First-principles data

[r²SCAN] corundum (aluminium oxide), (V_{O} + Ga_{Al}) complex: lowest calculated energy vs. the NN pair (charge +2, separation 3.22 Å) = 0.23 eV, lowest calculated energy vs. the NN pair (charge +2, separation 3.43 Å) = 0.23 eV, lowest calculated energy vs. the NN pair (charge +2, separation 3.56 Å) = 0.19 eV, lowest calculated energy vs. the NN pair (charge +2, separation 3.86 Å) = 0.10 eV, lowest calculated energy vs. the NN pair (charge +2, separation 4.16 Å) = 0.14 eV, lowest calculated energy vs. the NN pair (charge +2, separation 4.33 Å) = 0.15 eV
[r2SCAN+rVV10 with HSE06 band edges] 2H-WS2 in P63/mmc, S vacancy, in the growth that favours it most: midgap formation energy = 1.87 eV
[r²SCAN] Co2Al9 in #14, single selenium impurity atom (remark: it replaces Al; with a chemical potential of -0.06 eV for the replaced atom): E_sol relative to the pure solute element = 0.53 eV
[r2SCAN+rVV10] PbGa2PaBr8 in P2/m: J_s = 0.027 T
[HSE] 4H-silicon carbide, (H_{i} + Ga_{Si}) complex: association energy for Fermi level at the valence band maximum (> 0 is attractive) = 0.99 eV, association energy for Fermi level in the middle of the gap (> 0 is attractive) = 1.22 eV, association energy for Fermi level at the conduction band minimum (> 0 is attractive) = -0.43 eV, association energy for neutral defects (> 0 is attractive) = 3.33 eV
[HSE] perovskite sodium nickel fluoride, (001) face, top layer 2 F, then F, from the bulk band edges: EA = 1.82 eV
[HSE] AgCuAl2Se4 in #121, F_{Se} center: (-/+) thermodynamic transition level above the valence band edge = 1.17 eV, (-/+) thermodynamic transition level below the conduction band edge = 0.57 eV
[r²SCAN] Y6TeO12 in R-3, (11-20) surface, ending in Y over O: bulk CBM minus lowest unoccupied surface-state energy = 0.34 eV, azimuthally averaged tensile surface stress = 0.9 N/m
[r²SCAN] La4Rh3 in #220, (211) face, top layer La, then La and Rh and, on the other side, top layer La, then Rh: γ_avg = 0.90 J m-2, directionally averaged mean tensile surface stress f = 1.4 N/m
[r²SCAN] YGe2 in #63, (110) face, top layer Y, then Ge: work function = 2.85 eV
[r2SCAN+rVV10] Sr2ZnO2IBr in I4mm: energy cost of exfoliation per unit area (ΔE_exf) = 18.4 meV/Å², layer exfoliation energy (ΔE_exf) = 44 meV atom⁻¹, vacuum level difference between the two sides of the monolayer = 0.38 eV
[r2SCAN with HSE06 band edges] TbSF in #129, S_{F} center (remark: 4f levels left out): (0/+) thermodynamic transition level above the valence band edge = 0.88 eV, (0/+) thermodynamic transition level below the conduction band edge = 1.30 eV, (-/0) thermodynamic transition level above the valence band edge = 0.89 eV, (-/0) thermodynamic transition level below the conduction band edge = 1.28 eV